Calculated properties

At the level of a mean-field microkinetic model on r²SCAN+rVV10//rev-vdW-DF2 (worse than guessing on published processes), Ni growth on Ni(111) by thermal ALD with alternating pulses of Ni(acac)2 and O2 (doses: 10 Pa for 2 s then 100 Pa for 10 s, with 5 s purges, acac: acetylacetonate) (remark: this model missed its lab check; the growth of metal is probably false, as such processes give oxides; the model has no sink for the precursor's carbon, so any that stays limits growth; saturation is unsure, as dense layers rebuild the surface; no growth of Ni, with solid NiO favoured; that may be false, as this functional puts deposition too far uphill) shows a net areal density of Ni atoms added per cycle at 100 °C of 0.00 atoms/nm².

According to r2SCAN meta-GGA, Pt at an Hf site in a-Hf41Si11N48 (mean over sites) (remark: a learned potential made the glass) has a net atomic charge of Pt from Bader analysis of -0.52 e, a Bader atomic volume of Pt of 21.9 Å³, a Pt magnetic moment of 0 μB and a NN distance around Pt of 2.12 Å.

According to transition-state theory with Eckart tunneling on PBE0-D3(BJ)//ωB97X-D3(BJ), the bimolecular gas-phase abstraction step SiCl3 + WOF4 → SiCl3F + WOF3 (remark: not checked against measurements; strong spin-orbit coupling is left out) has a log10(k_∞/cm³ molecule⁻¹ s⁻¹) at 100 °C of -18.2, a log10(k_∞/cm³ molecule⁻¹ s⁻¹) at 200 °C of -17.5, a log10(k_∞/cm³ molecule⁻¹ s⁻¹) at 300 °C of -17.0 and a log10(k_∞/cm³ molecule⁻¹ s⁻¹) at 400 °C of -16.6.

According to r²SCAN molecular dynamics, the recoil ejection of O from the surface of bare m-ZrO2(-111) surface (kick 25° from the outward normal at a random open azimuth to the O atom, which has 2 O-Zr bonds to the surface and is outermost, 1.33 nm² cell at 0 K, one trajectory after a recoil of 13.18 eV) has a potential energy gained by the system at time 58.09 fs of 9.15 eV.

According to binary-encounter-Bethe (BEB) theory on G0W0 levels//ωB97X-D3(BJ), gaseous SiMe(OH) (name: hydroxo(methyl)silicon) (remark: this method missed its lab check) has a total electron-impact ionization cross section at the peak of 8.77 Å².

At the harmonic transition-state theory on r²SCAN+rVV10//rev-vdW-DF2 level, *N2O → *NO + *N over Pt(111) (remark: the same calculation in rev-vdW-DF2 missed its lab check on barriers; an earlier saddle may be higher) shows a log10 of the rate constant of the forward reaction in s⁻¹ at 200 °C of 9.1, a log10 of the rate constant of the forward reaction in s⁻¹ at 300 °C of 9.5, a log10 of the rate constant of the forward reaction in s⁻¹ at 400 °C of 9.8, a log10 of the reverse rate constant in s⁻¹ at 300 °C, per site at unit coverages of -0.5 and a log10 of the reactive sticking coefficient at 300 °C of -2.8.

According to r2SCAN meta-GGA, a pair made of a vacancy on the boron sublattice and a silicon dopant on a boron site (V_B–Si_B) in h-BN [P63/mmc, #194] (at the measured lattice, charge 0, atom: N with 2 N at 1.40 to 1.46 Å and 1 Si at 1.85 Å, part of the defect) has a ground-state q_Bader(N) of -0.62 e and a shift in the QTAIM atomic charge of N from its value in the defect-free crystal of 1.60 e.

At the r2SCAN meta-GGA level, O-vacancy defect near the interface between Al2O3 and Si(001) (5.3 Å into the amorphous Al2O3 from interface 2, the lower (001) face of Si against Al2O3, at a site bonded to 3 Al) (remark: one site in one model; a metastable level in HSE06; the same calculation in HSE06 missed its lab check) shows a +1/0 trap level above the silicon valence band edge of 0.10 eV.